Simulation summary

Ta₂Ru₃Zn (P4/mmm, No. 123) by r²SCAN -> ρλ product along the least favorable axis 208 ×10⁻¹⁶ Ω m²
C₁₁H₁₃N₅ (P1̄, No. 2) by r2SCAN+rVV10 -> mean C Bader volume 9.6 Å3, mean H Bader volume 6.0 Å3, mean N Bader volume 16.3 Å3
Sr2ZnSn3 (Cm) by r²SCAN -> average interband dielectric loss factor ε″ over the 800–2500 nm band 18
RbCdRuCl₆ (C2, No. 5) by r2SCAN+rVV10 shifted to the HSE06 gap -> RI (589 nm, ⊥ bc plane) 1.85, n_c(589 nm) 2.07, refractive index n along [010] at λ = 589 nm 2.20
Ba₆AsP₂Cl₃ (C2/m, No. 12) by r2SCAN+rVV10 -> V/N 35 Å³/atom
Zr₃Rh₂Ir (Cmmm, No. 65) by r²SCAN -> N(E_F) with SOC 0.91 per eV per atom, cohesive energy per atom with spin-orbit coupling (SOC) 6.43 eV per atom
LaNiRuAs₂ (P4/nmm, No. 129) by r²SCAN -> volume-normalised absorption cross-section of a small spherical particle in water over 400–700 nm 14 μm²/μm³, volume-normalised absorption cross-section of a small spherical particle in water over 700–1350 nm 6.1 μm²/μm³
InSBr (P2₁/c, No. 14) by HSE -> calculated minimum vertical gap between the valence and conduction bands 3.22 eV, calculated electronic band gap E_g with SOC included 3.21 eV
Ca₂AuZn (Amm2, No. 38) by r²SCAN -> volume-normalised absorption cross-section of a small spherical particle in water over 400–700 nm 40 μm²/μm³, volume-normalised absorption cross-section of a small spherical particle in water over 700–1350 nm 4.8 μm²/μm³
MoTeSe (P3̄m1, No. 164) by r2SCAN+rVV10 -> m_e* 0.65 m_0
Fe4NiGe2 (R-3m) by r²SCAN -> spectral width of the hyperbolic regime 0.00 eV, average interband dielectric loss factor ε″ over the 800–2500 nm band 27
CaSe (R3m) by r2SCAN+rVV10 -> average QTAIM charge of Ca 1.49 e, average QTAIM charge of Se -1.49 e